Computed values

Calculations on Ba2PdTaO6 [Fm-3m] with HSE06 yield a sizes of the largest moments within atomic spheres (Pd) of 0.67 μB.